Simulation summary

Within r2SCAN, the La-Sc-In compound LaScIn$_{2}$ [Fm$\bar{3}$m] is found to have a DOS at E$_{F}$ of 0.55 per eV per atom.
B2 RhMn was studied in r2SCAN, where its DOS at E$_{F}$ equals 0.81 per eV per atom.
the Mg-Rh-Bi compound Mg$_{6}$RhBi$_{2}$ [P$\bar{6}$2m] was studied in r2SCAN, where its DOS at E$_{F}$ equals 0.41 per eV per atom.
the Ca-Pt-In compound CaPtIn$_{3}$ [I4mm] was studied in r2SCAN, where its DOS at E$_{F}$ equals 0.47 per eV per atom.
the La-Y-Rh-Ir compound LaYRhIr [F$\bar{4}$3m] was studied in r2SCAN, where its DOS at E$_{F}$ equals 0.43 per eV per atom.
Within r2SCAN, PdCu7Zn4 [P-1] is found to have a DOS at E$_{F}$ of 0.27 per eV per atom.
Cu3Hf3S8 [R-3m] was studied in r2SCAN, where its DOS at E$_{F}$ equals 0.26 per eV per atom.
Within r2SCAN+U, FeAs$_{2}$O$_{7}$ [C2] is found to have a DOS at E$_{F}$ of 0.17 per eV per atom.
the barium indium germanide BaInGe$_{2}$ [Pnma] was studied in r2SCAN, where its DOS at E$_{F}$ equals 0.42 per eV per atom.
the Sc-Au-Ga-Al compound ScAuGaAl [Pmmm] was studied in r2SCAN, where its DOS at E$_{F}$ equals 0.36 per eV per atom.
the strontium nickel copper germanide Sr$_{2}$NiCuGe$_{4}$ [Amm2] was studied in r2SCAN, where its DOS at E$_{F}$ equals 0.39 per eV per atom.
Mg3MnPd12 [P4/mmm] was studied in r2SCAN, where its DOS at E$_{F}$ equals 0.91 per eV per atom.
Within r2SCAN, the Co-Ni compound Co$_{3}$Ni [P6$_{3}$/mmc] is found to have a DOS at E$_{F}$ of 0.50 per eV per atom.
Within r2SCAN, the Y-Pd-Ga compound YPdGa [Pnma] is found to have a DOS at E$_{F}$ of 0.56 per eV per atom.
the Mg-Rh-In compound Mg$_{3}$RhIn [Cmcm] was studied in r2SCAN, where its DOS at E$_{F}$ equals 0.32 per eV per atom.
Within r2SCAN, Ti$_{3}$GeC [Pnma] is found to have a DOS at E$_{F}$ of 0.55 per eV per atom.